Simulation summary

decomposition of surface-bound Al(CH3)2Cl to surface-bound Al(CH3)Cl and CH3 on aluminum-terminated NiAl(100) by rev-vdW-DF2 (remark: it probably has a faster way to split) → length of the breaking Al-C bond in the transition state 2.42 Å, modulus of the imaginary harmonic frequency of the transition structure on a rigid slab 35 1/cm, net adsorbate charge at the transition state from Bader analysis -1.34 e, ΔE_ZPE‡ for the forward reaction 0.00 eV
Al(CH3)3* → Al(CH3)2* + CH3* on Mo(110) precovered with 6.2 O atoms/nm², 1.12 nm² cell by rev-vdW-DF2 → length of the breaking Al-C bond in the transition state 2.58 Å, modulus of the imaginary harmonic frequency of the transition structure on a rigid slab 135 1/cm, net adsorbate charge at the transition state from Bader analysis -0.02 e, ΔE_ZPE‡ for the forward reaction -0.02 eV
the reaction Al(CH3)* → Al* + CH3* on Al/Rh-terminated RhAl(110) precovered with 5.9 P per nm², 1.01 nm² cell by rev-vdW-DF2 (remark: the surface itself rearranges; the barrier may be too low, as DFT didn't follow the whole path) → length of the breaking Al-C bond in the transition state 2.77 Å, modulus of the imaginary harmonic frequency of the transition structure on a rigid slab 28 1/cm, net adsorbate charge at the transition state from Bader analysis 1.02 e, ΔE_ZPE‡ for the forward reaction -0.04 eV
the reaction Al(Me-amd)(CH3)* → Al(Me-amd)* + CH3* on Al/Ru-terminated RuAl(110), Me-amd: N,N'-dimethylacetamidinate by rev-vdW-DF2 → length of the breaking Al-C bond in the transition state 2.39 Å, modulus of the imaginary harmonic frequency of the transition structure on a rigid slab 73 1/cm, net adsorbate charge at the transition state from Bader analysis 0.78 e, ΔE_ZPE‡ for the forward reaction -0.02 eV
adsorbed Al(C2H5)3 splitting into adsorbed Al(C2H5)2 and adsorbed C2H5 on the Al-terminated (110) facet of Al3Ti, precovered with 2.9 CH3CH(CH3)O nm⁻², 1.4 nm² cell by rev-vdW-DF2 (remark: the layer rearranges into a lower form than its reference) → length of the breaking Al-C bond in the transition state 2.43 Å, modulus of the imaginary harmonic frequency of the transition structure on a rigid slab 92 1/cm, net adsorbate charge at the transition state from Bader analysis -0.71 e, ΔE_ZPE‡ for the forward reaction 0.04 eV